Within r²SCAN + SOC, As3GaIn2 in No. 119 (remark: The undoped crystal's own electrons and holes change the coefficient by 10 μV/K or more up to 10¹⁹ per cm³ at 600 K and up to 10¹⁹ at 900 K, and the second set's often at heavier doping and lower temperature too. Those values, of which some even have their sign reversed, hang on the gap, and on giving electrons and holes the same relaxation time. r2SCAN usually makes a gap too narrow. HSE06 gives these bands a gap of 0.49 eV) is found to have a undoped carriers of each sign (300 K) of 2.3e+16 per cm³, a undoped carriers of each sign (600 K) of 4.7e+17 per cm³ and a undoped carriers of each sign (900 K) of 1.9e+18 per cm³.

ordered W0.5Mo0.5Se2 in No. 164 was studied in r²SCAN + SOC (remark: The undoped crystal's own electrons and holes change the coefficient by 10 μV/K or more up to 10¹⁸ per cm³ at 900 K, and the second set's often at heavier doping and lower temperature too. Those values hang on the gap, and on giving electrons and holes the same relaxation time. r2SCAN usually makes a gap too narrow. HSE06 gives these bands a gap of 1.31 eV), where its undoped carriers of each sign (600 K) equals 1.3e+16 per cm³ and its undoped carriers of each sign (900 K) equals 5.5e+17 per cm³.

NbPtGa in F-43m was studied in HSE06 + SOC, where its undoped carriers of each sign (600 K) equals 5.3e+15 per cm³ and its undoped carriers of each sign (900 K) equals 2.5e+17 per cm³.

Within r²SCAN + SOC, BaSbSe2F in P-1 (remark: The undoped crystal's own electrons and holes change the coefficient by 10 μV/K or more up to 10¹⁸ per cm³ at 900 K, and the second set's often at heavier doping and lower temperature too. Those values hang on the gap, and on giving electrons and holes the same relaxation time. r2SCAN usually makes a gap too narrow. HSE06 gives these bands a gap of 1.78 eV) is found to have a undoped carriers of each sign (900 K) of 7.2e+16 per cm³.

Within r²SCAN + SOC, ordered Mg0.25Cd0.75O in No. 65 (remark: The undoped crystal's own electrons and holes change the coefficient by 10 μV/K or more up to 10¹⁸ per cm³ at 600 K and up to 10¹⁹ at 900 K, and the second set's often at heavier doping and lower temperature too. Those values, of which some even have their sign reversed, hang on the gap, and on giving electrons and holes the same relaxation time. r2SCAN usually makes a gap too narrow. HSE06 gives these bands a gap of 1.33 eV) is found to have a undoped carriers of each sign (300 K) of 8.2e+14 per cm³, a undoped carriers of each sign (600 K) of 3.9e+17 per cm³ and a undoped carriers of each sign (900 K) of 3.9e+18 per cm³.

BiSb3Te6 in No. 166 was studied in HSE06 + SOC, where its undoped carriers of each sign (300 K) equals 3.9e+17 per cm³, its undoped carriers of each sign (600 K) equals 6.3e+18 per cm³ and its undoped carriers of each sign (900 K) equals 2.2e+19 per cm³.

Within r²SCAN + SOC, ordered Cd0.25Zn0.75O in No. 156 (remark: The undoped crystal's own electrons and holes change the coefficient by 10 μV/K or more up to 10¹⁸ per cm³ at 600 K and up to 10¹⁹ at 900 K, and the second set's often at heavier doping and lower temperature too. Those values, of which some even have their sign reversed, hang on the gap, and on giving electrons and holes the same relaxation time. r2SCAN usually makes a gap too narrow. HSE06 gives these bands a gap of 1.70 eV) is found to have a undoped carriers of each sign (600 K) of 1.7e+17 per cm³ and a undoped carriers of each sign (900 K) of 2.1e+18 per cm³.

Ag2GeO6Te in No. 146 was studied in r²SCAN + SOC (remark: The undoped crystal's own electrons and holes change the coefficient by 10 μV/K or more up to 10¹⁸ per cm³ at 600 K and up to 10¹⁹ at 900 K, and the second set's often at heavier doping and lower temperature too. Those values, of which some even have their sign reversed, hang on the gap, and on giving electrons and holes the same relaxation time. r2SCAN usually makes a gap too narrow. HSE06 gives these bands a gap of 1.97 eV), where its undoped carriers of each sign (600 K) equals 5.6e+16 per cm³ and its undoped carriers of each sign (900 K) equals 1.4e+18 per cm³.

Within r²SCAN + SOC, Cu2MgSiSe2S2 in Fmm2 is found to have a undoped carriers of each sign (900 K) of 2.5e+15 per cm³.

Within r²SCAN + SOC, Ag2Ba2O2Se2Zn in No. 64 is found to have a undoped carriers of each sign (900 K) of 6.6e+15 per cm³.

Within HSE06 + SOC, Hf2ZrN4 in Cmcm is found to have a undoped carriers of each sign (600 K) of 7e+16 per cm³ and a undoped carriers of each sign (900 K) of 1.3e+18 per cm³.

Within r²SCAN + SOC, In4GeS3 in I4/mmm (remark: The undoped crystal's own electrons and holes change the coefficient by 10 μV/K or more up to 10²¹ per cm³ at 300 K, up to 10²¹ at 600 K and up to 10²¹ at 900 K, and the second set's often at heavier doping and lower temperature too. Those values, of which some even have their sign reversed, hang on the overlap, and on giving electrons and holes the same relaxation time. r2SCAN can close a real gap. HSE06 gives these bands no gap) is found to have a undoped carriers of each sign (300 K) of 4.2e+21 per cm³, a undoped carriers of each sign (600 K) of 4.3e+21 per cm³ and a undoped carriers of each sign (900 K) of 4.3e+21 per cm³.

HgF2 in Fm-3m was studied in r²SCAN + SOC (remark: The undoped crystal's own electrons and holes change the coefficient by 10 μV/K or more up to 10¹⁸ per cm³ at 900 K, and the second set's often at heavier doping and lower temperature too. Those values hang on the gap, and on giving electrons and holes the same relaxation time. r2SCAN usually makes a gap too narrow. HSE06 gives these bands a gap of 2.48 eV), where its undoped carriers of each sign (600 K) equals 2.2e+15 per cm³ and its undoped carriers of each sign (900 K) equals 1.6e+17 per cm³.

Within HSE06 + SOC, As2Ba2Ge in No. 14 is found to have a undoped carriers of each sign (600 K) of 1.6e+16 per cm³ and a undoped carriers of each sign (900 K) of 6.4e+17 per cm³.

chalcopyrite zinc tin arsenide in No. 122 was studied in HSE06 + SOC, where its undoped carriers of each sign (600 K) equals 6e+15 per cm³ and its undoped carriers of each sign (900 K) equals 1.3e+17 per cm³.

Within r²SCAN + SOC, Sr3As2 in Pnma (remark: The undoped crystal's own electrons and holes change the coefficient by 10 μV/K or more up to 10¹⁸ per cm³ at 900 K, and the second set's often at heavier doping and lower temperature too. Those values hang on the gap, and on giving electrons and holes the same relaxation time. r2SCAN usually makes a gap too narrow. HSE06 gives these bands a gap of 1.38 eV) is found to have a undoped carriers of each sign (600 K) of 5.2e+14 per cm³ and a undoped carriers of each sign (900 K) of 8.3e+16 per cm³.

In2S7Sn3 in No. 11 was studied in r²SCAN + SOC (remark: The undoped crystal's own electrons and holes change the coefficient by 10 μV/K or more up to 10¹⁸ per cm³ at 600 K and up to 10¹⁹ at 900 K, and the second set's often at heavier doping and lower temperature too. Those values hang on the gap, and on giving electrons and holes the same relaxation time. r2SCAN usually makes a gap too narrow. HSE06 gives these bands a gap of 1.02 eV), where its undoped carriers of each sign (600 K) equals 1.7e+17 per cm³ and its undoped carriers of each sign (900 K) equals 3.2e+18 per cm³.

Within HSE06 + SOC, PbSnTe2 in No. 160 is found to have a undoped carriers of each sign (300 K) of 4.4e+17 per cm³, a undoped carriers of each sign (600 K) of 6.7e+18 per cm³ and a undoped carriers of each sign (900 K) of 2.5e+19 per cm³.

DyIrSi3 in No. 107 was studied in HSE06, where its undoped carriers of each sign (300 K) equals 3.5e+21 per cm³, its undoped carriers of each sign (600 K) equals 3.5e+21 per cm³ and its undoped carriers of each sign (900 K) equals 3.5e+21 per cm³.

AuCuSe3Te in No. 11 was studied in r²SCAN + SOC (remark: The undoped crystal's own electrons and holes change the coefficient by 10 μV/K or more up to 10¹⁹ per cm³ at 300 K, up to 10²⁰ at 600 K and up to 10²⁰ at 900 K, and the second set's often at heavier doping and lower temperature too. Those values, of which some even have their sign reversed, hang on the gap, and on giving electrons and holes the same relaxation time. r2SCAN usually makes a gap too narrow. HSE06 gives these bands a gap of 0.37 eV), where its undoped carriers of each sign (300 K) equals 4.9e+18 per cm³, its undoped carriers of each sign (600 K) equals 2.2e+19 per cm³ and its undoped carriers of each sign (900 K) equals 5.4e+19 per cm³.

GaGeNSr2 in No. 11 was studied in r²SCAN + SOC (remark: The undoped crystal's own electrons and holes change the coefficient by 10 μV/K or more up to 10¹⁸ per cm³ at 300 K, up to 10¹⁹ at 600 K and up to 10²⁰ at 900 K, and the second set's often at heavier doping and lower temperature too. Those values hang on the gap, and on giving electrons and holes the same relaxation time. r2SCAN usually makes a gap too narrow. HSE06 gives these bands a gap of 0.50 eV), where its undoped carriers of each sign (300 K) equals 3.4e+17 per cm³, its undoped carriers of each sign (600 K) equals 7.7e+18 per cm³ and its undoped carriers of each sign (900 K) equals 2.9e+19 per cm³.

Within HSE06 + SOC, MgPTe3 in No. 12 is found to have a undoped carriers of each sign (900 K) of 2.2e+16 per cm³.

layered hexagonal MgMoN2 was studied in HSE06 + SOC, where its undoped carriers of each sign (900 K) equals 4.9e+16 per cm³.

N2SrTi in No. 129 was studied in r²SCAN + SOC (remark: The undoped crystal's own electrons and holes change the coefficient by 10 μV/K or more up to 10¹⁸ per cm³ at 900 K, and the second set's often at heavier doping and lower temperature too. Those values hang on the gap, and on giving electrons and holes the same relaxation time. r2SCAN usually makes a gap too narrow. HSE06 gives these bands a gap of 1.94 eV), where its undoped carriers of each sign (600 K) equals 1.4e+15 per cm³ and its undoped carriers of each sign (900 K) equals 1.1e+17 per cm³.